Q: What does TM give for the (010) surface plane of NiSn₂ in Pnma (8.0 Å thin film)?
A: The work function Φ is 4.40 eV.

Q: What does r²SCAN+SOC give for the (100) surface plane of Pt₂CuIn in I4/mmm (8.1 Å thin film)?
A: The surface energy is 1.66 J/m2.

Task: estimate the r²SCAN+D3(BJ) result for Hf₂TiTe₉ in P-1.
Answer: computed electronic band gap 0.00 eV

Q: What does HSE12 give for a tellurium-on-molybdenum substitution (Te_Mo) in VMoO₅ (vanadyl molybdate) in P4/n (1/4 substitution)?
A: The total spin moment ms of the cell is 2 Bohr magnetons and the maximum site-projected spin moment is 0.507 Bohr magnetons.

Q: What does DD-RSH-CAM+SOC give for a tellurium-on-sulfur substitution (Te_S) in Bi₂SO₆ in C2/c (1/4 substitution)?
A: The computed largest gap near EF is 3.908 eV and the computed HOMO-LUMO energy gap ΔEHL is 3.908 eV.

Q: What does r²SCAN+rVV10 give for the (110) surface plane of CaV₃O₈ in C2/m (14.0 Å thin film)?
A: The maximum site-projected spin moment is 0.810 Bohr magnetons.

Task: estimate the DFT (r2SCAN) result for GaAlBP3 in P1.
Answer: volumetric mass density 3.231 g/cc, mean distance to the closest neighbouring atom 2.116 Å and average bond length from Ga to its 4 closest atoms 2.340 Å

Task: estimate the BEEF-vdW result for Sc₆AsS₅ in C2/m (remark: doubtful: it includes the strain energy of another functional's geometry).
Answer: enthalpy of formation -1.81 eV atom⁻¹

Q: What does DFT (PBEsol) give for Sc3Se2S2 in C2/m?
A: The computed electronic band gap is 0.00 eV.

Task: estimate the PET-OMAD-S (machine-learned potential) result for neutral interstitial barium (Baᵢ) in Ba₂Au₃Sn₄Bi in P-4m2 (relative to the pure elements, supercell of 30 atoms).
Answer: formation energy 0.92 eV

Q: What does optB88-vdW give for the (10-11) surface plane of Sc₂Hf₂Zr in R-3m (8.2 Å thin film)?
A: The computed electronic band gap is 0.00 eV.

Q: What does hybrid DFT (HSE06) give for the (010) surface plane of Ti₂Ta₄Nb in P-1 (6.1 Å thin film)?
A: The D(E) averaged from about 0.2 eV below to about 0.2 eV above EF is 0.793 states/eV per atom.

Task: estimate the hybrid DFT (HSE06) result for ordered Hg₀.₂₅Mg₀.₇₅Te in Cm.
Answer: computed electronic band gap 1.50 eV

Task: estimate the DFT (r2SCAN) result for MgHf₂O₅ in Cmc2₁.
Answer: computed largest gap near EF 5.369 eV and computed HOMO-LUMO energy gap ΔEHL 5.369 eV

Task: estimate the rev-vdW-DF2 result for the (100) surface plane of ZrTi₄Ir in C2/m (12.1 Å thin film).
Answer: D(E) averaged from about 0.2 eV below to about 0.2 eV above EF 1.269 states/eV per atom

Q: What does DFT (r2SCAN) give for RbSc₅Te₇Se in Cm (remark: doubtful)?
A: The conduction-band effective mass is 0.54 mₑ.